Simulation summary

At the r2SCAN+U level, trigonal LuCuMn2O4 in P-3m1, No. 164 shows a formation energy of -2.32 eV/atom.
According to r2SCAN+rVV10, monoclinic Ag4CoS3 in Cc, No. 9 has a formation energy of -0.15 eV/atom.